First-principles data

Within B2GP-PLYP-D3(BJ)//ωB97X-D3(BJ), the gas-phase ion-pair formation e⁻ + Mo(CO)3(PF3) → Mo(CO)3⁺ + PF3⁻ + e⁻ (remark: not checked against measurements) is found to have a thermochemical threshold energy at 0 K of 10.15 eV.
wz-AlN:Sr,Si with 4.17% Sr and 4.17% Si as percentages of all cation sites (relaxed lattice parameters and positions (zero stress), one Al$_{44}$Sr$_2$Si$_2$N$_{48}$ SQS, no configurational averaging) was studied in HSE06 hybrid DFT, where its static permittivity perpendicular to c (at fixed strain) equals 8.13 and its static permittivity along c (at fixed strain) equals 10.21.
The reaction Si-C + H2O → Si-OH + H-C of one molecule with one Si-C bond in hydrogenated a-SiCN containing 21 atom % H (Si$_{46}$N$_{32}$C$_{26}$H$_{28}$ supercell) (at one 1.92 Å bond picked as typical, with the attacked Si bonded to 1 H, 1 N and 2 C, and the leaving C to 4 Si at angles of 97°, 111° and 119° to the bond) was studied in rev-vdW-DF2 on r²SCAN+rVV10 geometries (remark: barely checked against measurements; the glass is a bond-switching model; this glass's gap and easiest reactions may be those of defects; probably about 0.2 eV too low, to judge by coupled cluster on molecules), where its transition-state energy (relative to the free gas and the empty glass) equals 1.14 eV and its activation barrier (from the molecule's lowest state beside the bond) equals 1.64 eV.
Within r2SCAN meta-GGA, an O atom (bonded to 4 Zn; 3.75 Å from the defect) at an O vacancy holding two H (charge +2; as one H on metal and a hydroxyl; the missing O was bonded to 1 In and 3 Zn; nearest metals Zn at 1.9 Å, Zn at 1.9 Å, In at 2.4 Å, Zn at 2.5 Å and Zn at 3.0 Å) in a-In-Zn-O (cation ratio In:Zn = 1:3) (remark: not checked against measurements; a learned potential made the glass; without the cell's charged background, about 0.2 eV higher per unit of positive charge; with the core hole its sign may differ) is found to have an initial-state O 1s binding-energy shift (relative to its element's mean in the defect-free film) of 0.09 eV and an initial-state O 1s binding-energy shift (relative to the same atom without the defect) of -0.01 eV.
an MFM capacitor at 0 V (ferroelectric: Pca21 HfO$_2$ (111), both electrodes: N-terminated VN (111)) (single-domain slab with 6 cation planes, rock-salt-structured VN strained to match it, abrupt contacts, P = 0 for cubic fluorite) was studied in r²SCAN+rVV10 (remark: not checked against measurements), where its mean out-of-plane polar cation-anion offset in the bulk equals 0.17 Å.
Within RPBE//rev-vdW-DF2, C6* (chain) → 2 CCC* on Al-terminated RuAl(100) (chain-C6: a chain of bare carbon atoms) is found to have an activation barrier from the adsorbed reactant of 2.24 eV.
SiF on Ru/Si-terminated RuSi(110) (CsCl prototype) was studied in r²SCAN+rVV10//rev-vdW-DF2 (remark: the same calculation in rev-vdW-DF2 missed its lab check), where its formation energy (against HF(g), SiH4(g) and H2(g)) equals -1.87 eV.
A Zn atom (bonded to 4 O; 3.24 Å from the defect) at interstitial H (charge -1; as a hydroxyl; nearest metals Zn at 2.4 Å, Zn at 2.4 Å, Zn at 2.5 Å, In at 2.7 Å and Ga at 2.8 Å) in InGaZnO$_4$ (amorphous) was studied in r2SCAN meta-GGA (remark: such values missed their lab check; a learned potential made the glass; metals trap two of the electrons, and in HSE06 such forms are almost never as stable as charge +1; includes a lasting rearrangement of the glass), where its quadrupole coupling C_Q of ⁶⁷Zn equals 27.7 MHz and its field-gradient asymmetry η equals 0.71.
the reaction Co(tmeda)Cl2(g) + 4 SiH3Cl(g) → CoSi2(s) + tmeda(g) + 2 SiHCl3(g) + 5 H2(g) (tmeda: tetramethylethylenediamine) was studied in rev-vdW-DF2 (remark: this method missed its lab check, putting depositions too far uphill), where its electronic reaction energy equals -3.01 eV, its reaction free energy with each gas at 1 bar (200 °C) equals -4.56 eV, its reaction free energy with each gas at 1 bar (300 °C) equals -4.83 eV and its reaction free energy with each gas at 1 bar (400 °C) equals -5.11 eV.
Within r2SCAN meta-GGA, an O atom (neighbours Ga at 1.94 Å (which has 4 O), Zn at 2.05 Å (4 O), Zn at 2.09 Å (5 O), Zn at 2.10 Å (5 O)) in a-Ga-Zn-O (cation ratio Ga:Zn = 1:1) (quenched structure 1, no defects) (remark: not checked against measurements; a learned potential made the glass) is found to have an initial-state O 1s binding-energy shift (relative to its element's mean in the defect-free film) of 0.17 eV.
Within DFT-LDA, wz-AlN:Mg,Sn with 8.33% Mg and 8.33% Sn as percentages of all cation sites (relaxed lattice parameters and positions (zero stress), one Al$_{40}$Mg$_4$Sn$_4$N$_{48}$ SQS, no configurational averaging) is found to have a longitudinal sound speed along c at open circuit of 9.80 km/s.
Within r²SCAN+rVV10, a single Ti adatom on the Ta(110) surface (remark: this method missed its lab check on metal adatoms; functionals disagree on its spin) is found to have an adsorption energy from the free atom (negative if bound) of -4.652 eV.
Within ωB97X-D3(BJ), the gas-phase oxidative addition Ru(Me-amd)2(CO) + HCl → RuH(Me-amd)2Cl(CO) (Me-amd: N,N'-dimethylacetamidinate) (remark: a species has a lower, rearranged form) is found to have a Cl-H distance (broken bond, in the product) of 3.57 Å, a Cl-H Mayer bond order (broken bond, in the product) of 0.00, a Ru-Cl distance (new bond in the product) of 2.42 Å, a Ru-Cl Mayer bond order (new bond in the product) of 0.79, a Ru-H distance (new bond in the product) of 1.54 Å and a Ru-H Mayer bond order (new bond in the product) of 0.80.
Within r2SCAN meta-GGA, Si substituting for Sc at the coincidence interface of Al3Sc(111) with Ru(0001) (one solute atom per 0.87 nm², matched at 3:13 surface cells, rotated by 16.1°, Ru strained by 2.7% and 2.7%) (remark: this method missed its lab check; an idealized interface, with no sites tried inside the Ru; the conductor would break within itself first) is found to have a Rice-Wang change in the work of separation per solute atom (negative if embrittling) (solute on the Al3Sc fracture surface) of 0.93 eV and a change in the work of separation per area (solute on the Al3Sc fracture surface) of 0.17 J/m².
Within rev-vdW-DF2, OH-covered Mo(111) (slab area 1.2 × 10⁻¹⁴ cm² per cell) (remark: at best metastable in rev-vdW-DF2) is found to have a work function (13.3 per nm²) of 3.95 eV and a mean Bader charge per adsorbate (13.3 per nm²) of -0.59 e.
Within PBEsol on HSE06 geometries, a P substitutional on Al in wurtzite aluminum nitride (charge -1, spin 1/2, about Cs symmetry, nucleus: Al with 4 N at 1.87 to 1.90 Å, 5.81 Å from the atom with the most spin, mean of 2 alike) (remark: this charge is never the stable one) is found to have a quadrupole coupling eQVzz/h of ²⁷Al of 1.96 MHz and a net spin on the atom (in its Voronoi cell) of 0.003 electrons.